First-principles data

Task: estimate the r2SCAN result for SiGe (F-43m) with Bi on 3.12% of the Ge sites (7.3×10²⁰ cm⁻³) (ordered alloy, periodic array of neutral dopants, at the undoped r2SCAN lattice) (remark: the same calculation in HSE06 missed its lab check).
Answer: relative change in optical effective mass due to spin-orbit coupling for the undoped host with rigid bands at the same electron density 0.0 %

Q: What does ωB97M-V/C-PCM//B3LYP-D4 give for the aqueous cleavage of the As-O bond of As(OH)2-OAs(OH)2 (a cluster model of the native oxide of a III-V compound of As) by HF with H3O⁺ (3 further explicit waters, etchant at 1 mol/L, its parts already together, direct path with no adduct) (remark: this method missed its lab check)?
A: The G_rel of the reactant complex (RC) at 25 °C, with the infinitely separated reactants set to zero is 24.4 kJ mol⁻¹, the G_rel of the TS (As–F formation + As–O scission + 2 H transfers, 25 °C, zero at isolated reactants) is 57.6 kJ mol⁻¹ and the G_rel of the product complex (25 °C, reference: infinitely separated reactants) is 2.2 kJ mol⁻¹.

Task: estimate the r2SCAN result for Zr-doped InGaZnO4 (R3m, 11.1% of In sites substituted, 1.4×10²¹ cm⁻³) (Ga and Zn ordered into separate layers, periodic impurities in the neutral charge state, lattice vectors from r2SCAN before doping, SOC off) (remark: the same calculation in HSE06 missed its lab check).
Answer: conductivity effective mass along c (pristine host, rigid-band model, same electron density) 0.519 m₀ and in-plane (⊥ c) electron optical mass for the rigid-band host at equal carrier concentration 0.444 m₀

Q: What does transition-state theory on optB88-vdW//r2SCAN+rVV10 give for the reaction C4H10O3P* + H2O → BuPO3H2 + OH* at a full inhibitor layer of butylphosphonic acid (bound by BuPO3H2 → PC4H10O3* + ½ H2; 5.7 per nm²) on bare Ru(0001) (1.57 nm² cell, gas at 10 Pa) (remark: r2SCAN+rVV10 missed its lab check on layers' densities and losses; a higher saddle may lie on the way; a lower path may exist)?
A: The log10 of the reactive uptake coefficient at 250 °C is -16.1.

Task: estimate the RPBE ΔSCF on r2SCAN+rVV10 geometries result for a C atom (in C2H3O; bonded to O and C, and to 3 Ta of the surface) of reacted acetic acid (split into C2H3O (on Ta) and OH (on Ta)) on clean (110) surface of tantalum (surface coverage 0.81 nm⁻²) (remark: other products may be lower).
Answer: C 1s core-level binding energy relative to E_F (calibrated against one experimental peak) 284.70 eV

Task: estimate the r2SCAN result for an In atom (bonded to 6 O; 3.64 Å from the defect) at an O vacancy (charge 0; the missing O was bonded to 4 Zn; nearest metals Zn at 1.5 Å, Zn at 1.9 Å, Zn at 2.2 Å, Zn at 2.3 Å and Zn at 3.3 Å) in amorphous In-Zn oxide (In:Zn = 1:3) (remark: such values missed their lab check, which had only other elements; a learned potential made the glass; includes a lasting rearrangement of the glass).
Answer: ¹¹⁵In quadrupolar coupling constant C_Q -127 MHz and quadrupolar asymmetry parameter η_Q 0.37

Task: estimate the rev-vdW-DF2 result for acetylacetonate transfer from adsorbed Al(acac) to the Cu(111) surface to leave a bare Al adatom (acac: acetylacetonate) (remark: this method puts whole depositions too far uphill).
Answer: ΔE_rxn (species adsorbed separately) 2.30 eV

Task: estimate the r2SCAN result for a Cd-for-Zr substitution in m-ZrO2 (charge 0, atom: O with 1 O at 1.48 Å and 2 Zr at 2.13 to 2.31 Å, 3.1 Å from the defect).
Answer: net Bader charge on O in the ground state -0.70 e and Bader charge difference Δq of O (defective minus pristine crystal) 0.60 e